| crystal | space group | system | theory | substitution energy E_sub [eV] |
|---|---|---|---|---|
| monoclinic In₂BiO₅ | C2/c, no. 15 | Cl substituting for O (next to 2 Bi and 2 In), site fraction 1/20 | MACE-MPA-0 (machine-learned potential) | 0.7 |